Computed values

amorphous-phase InGaZnO$_{4}$, H atom (neighbours In at 1.92 Å (which has 5 O), In at 1.97 Å (5 O); nearest O at 2.69 and 2.74 Å) at interstitial H (charge -1; as H on metal; nearest metals In at 1.9 Å, In at 2.0 Å, Zn at 3.3 Å, Zn at 3.3 Å and Ga at 3.3 Å) / HSE06 on r2SCAN geometries (remark: such values missed their lab check, which had only other elements; a learned potential made the glass; usually not the lowest form at this charge) / nuclear quadrupole coupling constant C_Q of ²H 0.053 MHz / asymmetry η$_{Q}$ of the quadrupole coupling tensor 0.23
amorphous ternary oxide containing gallium and zinc in a mole ratio of 1 to 2, H atom (neighbours Zn at 1.60 Å (which has 3 O), Zn at 1.76 Å (3 O); nearest O at 2.60 and 2.72 Å) at interstitial H (charge -1; as H on metal; nearest metals Zn at 1.6 Å, Zn at 1.8 Å, Zn at 2.8 Å, Zn at 3.2 Å and Ga at 3.3 Å) / LAK on r2SCAN geometries (remark: such values missed their lab check, which had only other elements; a learned potential made the glass; usually not the lowest form at this charge; includes a lasting rearrangement of the glass) / nuclear quadrupole coupling constant C_Q of ²H 0.059 MHz / asymmetry η$_{Q}$ of the quadrupole coupling tensor 0.54
a-InGaZnO (In:Ga:Zn = 2:1:2), H atom (of a hydroxyl; nearest O at 1.008 and 1.57 Å; its O has Ga at 1.90 Å (which has 4 O), Zn at 2.06 Å (4 O), Zn at 2.24 Å (5 O)) at interstitial H (charge -1; as a hydroxyl; nearest metals Zn at 2.3 Å, Ga at 2.5 Å, Ga at 2.5 Å, Zn at 2.6 Å and Zn at 2.8 Å) / r2SCAN (remark: such values missed their lab check, which had only other elements; a learned potential made the glass; metals trap two of the electrons, and in HSE06 such forms are almost never as stable as charge +1) / nuclear quadrupole coupling constant C_Q of ²H 0.174 MHz / asymmetry η$_{Q}$ of the quadrupole coupling tensor 0.10
amorphous ternary oxide containing indium and gallium in a mole ratio of 2 to 1, H atom (of a hydroxyl; nearest O at 1.007 and 1.62 Å; its O has In at 2.17 Å (which has 6 O), In at 2.21 Å (6 O), In at 2.34 Å (6 O)) at interstitial H (charge -1; as a hydroxyl; nearest metals In at 2.4 Å, In at 2.6 Å, In at 2.7 Å, In at 2.8 Å and Ga at 3.1 Å) / HSE06 on r2SCAN geometries (remark: such values missed their lab check, which had only other elements; a learned potential made the glass; metals trap two of the electrons, and in HSE06 such forms are almost never as stable as charge +1) / nuclear quadrupole coupling constant C_Q of ²H 0.181 MHz / asymmetry η$_{Q}$ of the quadrupole coupling tensor 0.07
amorphous In-Ga oxide (In:Ga = 1:5), H atom (neighbours Ga at 1.61 Å (which has 4 O), Ga at 2.03 Å (5 O); nearest O at 2.56 and 2.56 Å) at an O vacancy holding one H (charge -1; as H on metal; the missing O was bonded to 3 Ga; nearest metals Ga at 1.9 Å, Ga at 2.0 Å, Ga at 2.6 Å, Ga at 3.2 Å and Ga at 3.4 Å) / HSE06 on r2SCAN geometries (remark: such values missed their lab check, which had only other elements; a learned potential made the glass; metals trap two of the electrons, and in HSE06 such forms are almost never as stable as charge +1) / nuclear quadrupole coupling constant C_Q of ²H 0.082 MHz / asymmetry η$_{Q}$ of the quadrupole coupling tensor 0.09
a-InGaZnO (In:Ga:Zn = 4:2:3), H atom (neighbours Ga at 1.72 Å (which has 3 O), In at 2.09 Å (4 O), In at 2.18 Å (5 O); nearest O at 2.45 and 2.48 Å; H at 2.08 Å) at an O vacancy holding two H (charge 0; as two H on metals; the missing O was bonded to 2 In and 2 Ga; nearest metals Ga at 1.7 Å, Ga at 2.2 Å, In at 2.4 Å, In at 2.4 Å and Zn at 3.6 Å) / LAK on r2SCAN geometries (remark: such values missed their lab check, which had only other elements; a learned potential made the glass) / nuclear quadrupole coupling constant C_Q of ²H 0.054 MHz / asymmetry η$_{Q}$ of the quadrupole coupling tensor 0.46
amorphous Ga-Zn oxide (Ga:Zn = 1:5), H atom (neighbours Zn at 1.70 Å (which has 3 O), Zn at 1.76 Å (3 O); nearest O at 2.80 and 2.83 Å) at interstitial H (charge -1; as H on metal; nearest metals Zn at 1.7 Å, Zn at 1.8 Å, Zn at 2.6 Å, Zn at 3.3 Å and Zn at 3.3 Å) / r2SCAN (remark: such values missed their lab check, which had only other elements; a learned potential made the glass; usually not the lowest form at this charge) / nuclear quadrupole coupling constant C_Q of ²H 0.066 MHz / asymmetry η$_{Q}$ of the quadrupole coupling tensor 0.10
amorphous In-Ga-Zn oxide (In:Ga:Zn = 1:3:2), H atom (of a hydroxyl; nearest O at 0.988 and 1.78 Å; its O has Ga at 1.95 Å (which has 3 O), In at 2.15 Å (6 O)) at interstitial H (charge -1; as a hydroxyl; nearest metals Ga at 2.4 Å, In at 2.7 Å, In at 2.8 Å, Ga at 3.1 Å and Zn at 3.4 Å) / HSE06 on r2SCAN geometries (remark: such values missed their lab check, which had only other elements; a learned potential made the glass; metals trap two of the electrons, and in HSE06 such forms are almost never as stable as charge +1) / nuclear quadrupole coupling constant C_Q of ²H 0.226 MHz / asymmetry η$_{Q}$ of the quadrupole coupling tensor 0.06
a-InGaZnO (In:Ga:Zn = 1:3:6), H atom (neighbours In at 1.73 Å (which has 4 O), Zn at 2.00 Å (4 O); nearest O at 2.29 and 2.77 Å) at an O vacancy holding one H (charge -1; as H on metal; the missing O was bonded to 1 In and 2 Zn; nearest metals Zn at 1.8 Å, In at 2.1 Å, Zn at 2.8 Å, Zn at 2.8 Å and Zn at 3.0 Å) / HSE06 on r2SCAN geometries (remark: such values missed their lab check, which had only other elements; a learned potential made the glass; it may ionize in a larger cell; metals trap two of the electrons, and in HSE06 such forms are almost never as stable as charge +1) / nuclear quadrupole coupling constant C_Q of ²H 0.058 MHz / asymmetry η$_{Q}$ of the quadrupole coupling tensor 0.20
a-InGaZnO (In:Ga:Zn = 1:1:2), H atom (of a hydroxyl; nearest O at 0.981 and 1.88 Å; its O has In at 2.12 Å (which has 5 O), In at 2.17 Å (5 O)) at interstitial H (charge -1; as a hydroxyl; nearest metals In at 2.5 Å, In at 2.6 Å, In at 2.8 Å, Zn at 2.8 Å and Ga at 3.0 Å) / LAK on r2SCAN geometries (remark: such values missed their lab check, which had only other elements; a learned potential made the glass; metals trap two of the electrons, and in HSE06 such forms are almost never as stable as charge +1; includes a lasting rearrangement of the glass) / nuclear quadrupole coupling constant C_Q of ²H 0.243 MHz / asymmetry η$_{Q}$ of the quadrupole coupling tensor 0.06
amorphous ternary oxide containing indium and gallium in a mole ratio of 1 to 2, H atom (neighbours Ga at 1.54 Å (which has 3 O); nearest O at 2.65 and 2.83 Å) at an O vacancy holding two H (charge 0; as two H on metals; the missing O was bonded to 1 In and 2 Ga; nearest metals Ga at 1.9 Å, In at 2.4 Å, In at 3.1 Å, Ga at 3.3 Å and Ga at 3.4 Å) / LAK on r2SCAN geometries (remark: such values missed their lab check, which had only other elements; a learned potential made the glass; includes a lasting rearrangement of the glass) / nuclear quadrupole coupling constant C_Q of ²H 0.082 MHz / asymmetry η$_{Q}$ of the quadrupole coupling tensor 0.10
amorphous ternary oxide containing indium and gallium in a mole ratio of 3 to 1, H atom (of a hydroxyl; nearest O at 0.972 and 2.32 Å; its O has In at 2.13 Å (which has 6 O), Ga at 2.20 Å (5 O), In at 2.25 Å (5 O)) at interstitial H (charge +1; as a hydroxyl; nearest metals In at 2.8 Å, Ga at 2.9 Å, In at 2.9 Å, In at 3.1 Å and In at 3.1 Å) / HSE06 on r2SCAN geometries (remark: such values missed their lab check, which had only other elements; a learned potential made the glass; includes a lasting rearrangement of the glass) / nuclear quadrupole coupling constant C_Q of ²H 0.280 MHz / asymmetry η$_{Q}$ of the quadrupole coupling tensor 0.01
amorphous-phase Ga$_{2}$O$_{3}$, H atom (neighbours Ga at 1.56 Å (which has 3 O); nearest O at 2.75 and 2.79 Å) at an O vacancy holding one H (charge +1; as H on metal; the missing O was bonded to 3 Ga; nearest metals Ga at 1.9 Å, Ga at 2.2 Å, Ga at 2.3 Å, Ga at 3.3 Å and Ga at 3.7 Å) / HSE06 on r2SCAN geometries (remark: such values missed their lab check, which had only other elements; a learned potential made the glass) / nuclear quadrupole coupling constant C_Q of ²H 0.083 MHz / asymmetry η$_{Q}$ of the quadrupole coupling tensor 0.07
a-InGaZnO (In:Ga:Zn = 1:2:1), H atom (neighbours In at 1.82 Å (which has 5 O), In at 2.00 Å (5 O); nearest O at 2.74 and 2.76 Å) at an O vacancy holding two H (charge 0; as two H on metals; the missing O was bonded to 3 In; nearest metals In at 2.1 Å, In at 2.1 Å, In at 2.1 Å, Ga at 3.2 Å and Zn at 3.7 Å) / HSE06 on r2SCAN geometries (remark: such values missed their lab check, which had only other elements; a learned potential made the glass) / nuclear quadrupole coupling constant C_Q of ²H 0.041 MHz / asymmetry η$_{Q}$ of the quadrupole coupling tensor 0.76
a-InGaZnO (In:Ga:Zn = 2:2:1), H atom (of a hydroxyl; nearest O at 1.001 and 1.62 Å; its O has Ga at 1.93 Å (which has 5 O), In at 2.19 Å (6 O)) at interstitial H (charge -1; as a hydroxyl; nearest metals Ga at 2.3 Å, In at 2.5 Å, In at 2.7 Å, In at 2.9 Å and Zn at 3.2 Å) / HSE06 on r2SCAN geometries (remark: such values missed their lab check, which had only other elements; a learned potential made the glass; metals trap two of the electrons, and in HSE06 such forms are almost never as stable as charge +1) / nuclear quadrupole coupling constant C_Q of ²H 0.186 MHz / asymmetry η$_{Q}$ of the quadrupole coupling tensor 0.11
amorphous In-Ga-Zn oxide (In:Ga:Zn = 4:1:1), H atom (neighbours In at 1.75 Å (which has 5 O), In at 2.05 Å (6 O); nearest O at 2.25 and 2.54 Å) at interstitial H (charge -1; as H on metal; nearest metals In at 1.7 Å, In at 2.1 Å, In at 3.1 Å, Ga at 3.2 Å and Ga at 3.4 Å) / r2SCAN (remark: such values missed their lab check, which had only other elements; a learned potential made the glass; usually not the lowest form at this charge) / nuclear quadrupole coupling constant C_Q of ²H 0.073 MHz / asymmetry η$_{Q}$ of the quadrupole coupling tensor 0.15